1. ZrSiC2 (space group P63mc), -0.75% biaxial strain in the (0001) plane: HSE06 hybrid DFT volume per atom 13.1 Å^3/atom